Simulation summary

Formula & Symmetry & System & Theory & Remark & Result & experiment \\
\hline
VBiCa2O6 & Cmc21, orthorhombic & temperature: 300 & Boltzmann equation in PET-MAD, on a structure that the potential relaxed and DFT didn't & - & mean phonon thermal conductivity κph at room temperature from the Peierls-Boltzmann equation with a learned interatomic potential 1.66 W/mK; lattice thermal conductivity along the most conductive direction at room temperature from the Boltzmann transport equation with a machine-learned potential 2.58 W/mK; min. principal κL (300 K, BTE, MLIP) 1.00 W/mK; MLIP-based Boltzmann-transport lattice thermal conductivity anisotropy (highest/lowest direction) at room temperature 2.57; average isotopically pure lattice thermal conductivity at room temperature (BTE, machine-learning potential) 1.66 W/mK; mean relative phonon linewidth at room temperature (BTE, machine-learning potential) 3.95 % & - \\
BeHg2Te3 & Cmc21, orthorhombic & temperature: 300 & Boltzmann equation in PET-MAD, on a structure that the potential relaxed and DFT didn't & - & mean phonon thermal conductivity κph at room temperature from the Peierls-Boltzmann equation with a learned interatomic potential 0.974 W/mK; lattice thermal conductivity along the most conductive direction at room temperature from the Boltzmann transport equation with a machine-learned potential 1.14 W/mK; min. principal κL (300 K, BTE, MLIP) 0.70 W/mK; MLIP-based Boltzmann-transport lattice thermal conductivity anisotropy (highest/lowest direction) at room temperature 1.63; average isotopically pure lattice thermal conductivity at room temperature (BTE, machine-learning potential) 0.98 W/mK; mean relative phonon linewidth at room temperature (BTE, machine-learning potential) 3.69 % & - \\
CaV2As2O8F2 & C2, monoclinic & temperature: 300 & Boltzmann equation in PET-OMat, on a structure that the potential relaxed and DFT didn't & without scattering by spins & mean phonon thermal conductivity κph at room temperature from the Peierls-Boltzmann equation with a learned interatomic potential 2.30 W/mK; lattice thermal conductivity along the most conductive direction at room temperature from the Boltzmann transport equation with a machine-learned potential 2.59 W/mK; min. principal κL (300 K, BTE, MLIP) 1.83 W/mK; MLIP-based Boltzmann-transport lattice thermal conductivity anisotropy (highest/lowest direction) at room temperature 1.42; average isotopically pure lattice thermal conductivity at room temperature (BTE, machine-learning potential) 2.30 W/mK; lattice contribution to the a-axis thermal conductivity at room temperature (MLFF + BTE) 2.27 W/mK & - \\
beta-VTeO4 & - & temperature: 300 & Boltzmann equation in PET-OMat, on a structure that the potential relaxed and DFT didn't & without scattering by spins & mean phonon thermal conductivity κph at room temperature from the Peierls-Boltzmann equation with a learned interatomic potential 2.47 W/mK; lattice thermal conductivity along the most conductive direction at room temperature from the Boltzmann transport equation with a machine-learned potential 3.72 W/mK; min. principal κL (300 K, BTE, MLIP) 1.24 W/mK; MLIP-based Boltzmann-transport lattice thermal conductivity anisotropy (highest/lowest direction) at room temperature 3.00; average isotopically pure lattice thermal conductivity at room temperature (BTE, machine-learning potential) 2.48 W/mK; lattice contribution to the a-axis thermal conductivity at room temperature (MLFF + BTE) 1.28 W/mK & - \\
CaV3O7 & Pnma & temperature: 300, grain: 20 & Boltzmann equation in PET-OMat, on a structure that the potential relaxed and DFT didn't & - & mean phonon thermal conductivity κph at room temperature from the Peierls-Boltzmann equation with a learned interatomic potential 3.49 W/mK; average isotopically pure lattice thermal conductivity at room temperature (BTE, machine-learning potential) 3.50 W/mK; mean relative phonon linewidth at room temperature (BTE, machine-learning potential) 1.86 %; κC/(κP + κC) at room temperature (phonon BTE, ML potential) 12.30 %; relative weight of the four-phonon channel in the scattering of phonons that carry heat, from MLIP-based Boltzmann transport at room temperature 19.0 %; MLIP-BTE mean free path Λ50 at 50% thermal conductivity accumulation at room temperature 19.1 nm & - \\
LiMgF3 & R-3 & temperature: 300 & Boltzmann equation in PET-MAD, on a structure that the potential relaxed and DFT didn't & - & mean phonon thermal conductivity κph at room temperature from the Peierls-Boltzmann equation with a learned interatomic potential 5.47 W/mK; lattice thermal conductivity along the most conductive direction at room temperature from the Boltzmann transport equation with a machine-learned potential 6.07 W/mK; min. principal κL (300 K, BTE, MLIP) 4.27 W/mK; MLIP-based Boltzmann-transport lattice thermal conductivity anisotropy (highest/lowest direction) at room temperature 1.42; average isotopically pure lattice thermal conductivity at room temperature (BTE, machine-learning potential) 5.51 W/mK; mean relative phonon linewidth at room temperature (BTE, machine-learning potential) 2.96 % & - \\
BeAl2SiN4 & Pc & temperature: 300 & Boltzmann equation in PET-MAD, on a structure that the potential relaxed and DFT didn't & - & mean phonon thermal conductivity κph at room temperature from the Peierls-Boltzmann equation with a learned interatomic potential 107.05 W/mK; lattice thermal conductivity along the most conductive direction at room temperature from the Boltzmann transport equation with a machine-learned potential 115.49 W/mK; min. principal κL (300 K, BTE, MLIP) 99.67 W/mK; MLIP-based Boltzmann-transport lattice thermal conductivity anisotropy (highest/lowest direction) at room temperature 1.16; average isotopically pure lattice thermal conductivity at room temperature (BTE, machine-learning potential) 107.85 W/mK; mean relative phonon linewidth at room temperature (BTE, machine-learning potential) 0.24 % & - \\
MgCa2Cl6 & C2/m, monoclinic & temperature: 300 & Boltzmann equation in PET-OMat, on a structure that the potential relaxed and DFT didn't & - & mean phonon thermal conductivity κph at room temperature from the Peierls-Boltzmann equation with a learned interatomic potential 2.09 W/mK; lattice thermal conductivity along the most conductive direction at room temperature from the Boltzmann transport equation with a machine-learned potential 3.38 W/mK; average isotopically pure lattice thermal conductivity at room temperature (BTE, machine-learning potential) 2.10 W/mK; mean relative phonon linewidth at room temperature (BTE, machine-learning potential) 5.80 %; κC/(κP + κC) at room temperature (phonon BTE, ML potential) 11.00 %; relative weight of the four-phonon channel in the scattering of phonons that carry heat, from MLIP-based Boltzmann transport at room temperature 14.0 % & - \\
benitoite-type BaSi4O9 & - & temperature: 300 & Boltzmann equation in PET-MAD, on a structure that the potential relaxed and DFT didn't & - & mean phonon thermal conductivity κph at room temperature from the Peierls-Boltzmann equation with a learned interatomic potential 5.29 W/mK; lattice thermal conductivity along the most conductive direction at room temperature from the Boltzmann transport equation with a machine-learned potential 8.70 W/mK; min. principal κL (300 K, BTE, MLIP) 3.58 W/mK; MLIP-based Boltzmann-transport lattice thermal conductivity anisotropy (highest/lowest direction) at room temperature 2.43; average isotopically pure lattice thermal conductivity at room temperature (BTE, machine-learning potential) 5.35 W/mK; mean relative phonon linewidth at room temperature (BTE, machine-learning potential) 1.34 % & - \\
Co2ZnO4 & Fd-3m, cubic & temperature: 300 & Boltzmann equation in PET-MAD, on a structure that the potential relaxed and DFT didn't & - & mean phonon thermal conductivity κph at room temperature from the Peierls-Boltzmann equation with a learned interatomic potential 54.50 W/mK; lattice thermal conductivity along the most conductive direction at room temperature from the Boltzmann transport equation with a machine-learned potential 54.50 W/mK; min. principal κL (300 K, BTE, MLIP) 54.50 W/mK; MLIP-based Boltzmann-transport lattice thermal conductivity anisotropy (highest/lowest direction) at room temperature 1.00; average isotopically pure lattice thermal conductivity at room temperature (BTE, machine-learning potential) 56.65 W/mK; mean relative phonon linewidth at room temperature (BTE, machine-learning potential) 0.34 % & - \\
MgGaAlTe4 & I-4 & temperature: 300 & Boltzmann equation in PET-MAD, on a structure that the potential relaxed and DFT didn't & - & mean phonon thermal conductivity κph at room temperature from the Peierls-Boltzmann equation with a learned interatomic potential 5.26 W/mK; lattice thermal conductivity along the most conductive direction at room temperature from the Boltzmann transport equation with a machine-learned potential 6.51 W/mK; min. principal κL (300 K, BTE, MLIP) 4.64 W/mK; MLIP-based Boltzmann-transport lattice thermal conductivity anisotropy (highest/lowest direction) at room temperature 1.40; average isotopically pure lattice thermal conductivity at room temperature (BTE, machine-learning potential) 5.40 W/mK; mean relative phonon linewidth at room temperature (BTE, machine-learning potential) 0.88 % & - \\
GaCuTe2 & I-42d, tetragonal & temperature: 300 & Boltzmann equation in PET-MAD, on a structure that the potential relaxed and DFT didn't & - & mean phonon thermal conductivity κph at room temperature from the Peierls-Boltzmann equation with a learned interatomic potential 12.16 W/mK; lattice thermal conductivity along the most conductive direction at room temperature from the Boltzmann transport equation with a machine-learned potential 12.17 W/mK; min. principal κL (300 K, BTE, MLIP) 12.14 W/mK; MLIP-based Boltzmann-transport lattice thermal conductivity anisotropy (highest/lowest direction) at room temperature 1.00; average isotopically pure lattice thermal conductivity at room temperature (BTE, machine-learning potential) 12.42 W/mK; mean relative phonon linewidth at room temperature (BTE, machine-learning potential) 0.96 % & thermal conductivity = 0.064 W/(cm K) (chalcopyrite) \\
MgTa2O6 & P42/mnm & temperature: 300 & Boltzmann equation in PET-MAD, on a structure that the potential relaxed and DFT didn't & - & mean phonon thermal conductivity κph at room temperature from the Peierls-Boltzmann equation with a learned interatomic potential 3.81 W/mK; lattice thermal conductivity along the most conductive direction at room temperature from the Boltzmann transport equation with a machine-learned potential 3.96 W/mK; min. principal κL (300 K, BTE, MLIP) 3.73 W/mK; MLIP-based Boltzmann-transport lattice thermal conductivity anisotropy (highest/lowest direction) at room temperature 1.06; average isotopically pure lattice thermal conductivity at room temperature (BTE, machine-learning potential) 3.82 W/mK; mean relative phonon linewidth at room temperature (BTE, machine-learning potential) 5.41 % & - \\
In2HgGeAs4 & I-42m, tetragonal & temperature: 300, grain: 20 & Boltzmann equation in PET-MAD, on a structure that the potential relaxed and DFT didn't & without scattering by electrons; metallic, and in good metals electrons carry most of the heat; the lattice part leaves out scattering by electrons, so may be too high & mean phonon thermal conductivity κph at room temperature from the Peierls-Boltzmann equation with a learned interatomic potential 5.55 W/mK; lattice thermal conductivity along the most conductive direction at room temperature from the Boltzmann transport equation with a machine-learned potential 5.69 W/mK; min. principal κL (300 K, BTE, MLIP) 5.28 W/mK; MLIP-based Boltzmann-transport lattice thermal conductivity anisotropy (highest/lowest direction) at room temperature 1.08; average isotopically pure lattice thermal conductivity at room temperature (BTE, machine-learning potential) 5.57 W/mK; lattice contribution to the a-axis thermal conductivity at room temperature (MLFF + BTE) 5.69 W/mK & - \\
InF3 & R-3c, rhombohedral & temperature: 300 & Boltzmann equation in PET-MAD, on a structure that the potential relaxed and DFT didn't & - & mean phonon thermal conductivity κph at room temperature from the Peierls-Boltzmann equation with a learned interatomic potential 4.78 W/mK; lattice thermal conductivity along the most conductive direction at room temperature from the Boltzmann transport equation with a machine-learned potential 6.86 W/mK; min. principal κL (300 K, BTE, MLIP) 3.75 W/mK; MLIP-based Boltzmann-transport lattice thermal conductivity anisotropy (highest/lowest direction) at room temperature 1.83; average isotopically pure lattice thermal conductivity at room temperature (BTE, machine-learning potential) 4.78 W/mK; mean relative phonon linewidth at room temperature (BTE, machine-learning potential) 4.06 % & - \\
TaON & P21/c & temperature: 300 & Boltzmann equation in PET-MAD, on a structure that the potential relaxed and DFT didn't & - & mean phonon thermal conductivity κph at room temperature from the Peierls-Boltzmann equation with a learned interatomic potential 22.06 W/mK; lattice thermal conductivity along the most conductive direction at room temperature from the Boltzmann transport equation with a machine-learned potential 23.13 W/mK; min. principal κL (300 K, BTE, MLIP) 20.26 W/mK; MLIP-based Boltzmann-transport lattice thermal conductivity anisotropy (highest/lowest direction) at room temperature 1.14; average isotopically pure lattice thermal conductivity at room temperature (BTE, machine-learning potential) 22.08 W/mK; mean relative phonon linewidth at room temperature (BTE, machine-learning potential) 0.93 % & - \\